Simulation summary

triclinic Hf2ON2 (space group #1), nitrogen-on-oxygen antisite, Wyckoff site 1a, (x, y, z) = (0.24, 0.78, 0.74), atomic chemical potentials minimizing the defect formation energy / r²SCAN with HSE06 band edges (remark: further charges may be stable) / ΔH_f (E_F = E_VBM + E_g/2): 0.23 eV
monoclinic CuP2O6 (space group #15), evaluated at temperature T = 300 K / DFT-r2SCAN / lattice thermal conductivity κ_L in the a direction: 1.0 W/m-K / κ_lat (b axis): 1.9 W/m-K